DFT results

When Al2NP [R3m] is calculated with DFT-HSE06, the enthalpy of formation is -0.76 eV per atom.
We ran DFT-HSE06 on Ti6InGa [P-6m2, #187] and found that its enthalpy of formation is -0.23 eV per atom.
When Zr3NbV4Ge4 [I4mm] is calculated with PET-MAD-S 1.6 (machine-learned potential), the enthalpy of formation is -0.69 eV per atom.
When HfTiZn [P4/nmm, #129] is calculated with vdW-DF3-opt2, the enthalpy of formation is -0.17 eV per atom.